Calculated properties

InGaZnO4 with an amorphous structure, In atom (bonded to 5 O; 3.27 Å from the defect) at interstitial H (charge -1; as a hydroxyl; nearest metals Ga at 2.3 Å, In at 2.8 Å, In at 2.9 Å, In at 3.2 Å and In at 3.3 Å)
functional: r²SCAN
remark: such values missed their lab check, which had only other elements; a learned potential made the glass; it may ionize in a larger cell; metals trap two of the electrons, and in HSE06 such forms are almost never as stable as charge +1
quadrupole coupling C_Q of ¹¹⁵In: 193 MHz
field-gradient asymmetry η: 0.59